We ran DFT (PBEsol) on Pt4VSi3 [Pm] and found that its average V-site bond length (8 nearest neighbors) is 2.713 angstrom. When monoclinic VZrHf2O8 [C2/m] is calculated with DFT (PBEsol), the average V-site bond length (8 nearest neighbors) is 2.093 angstrom.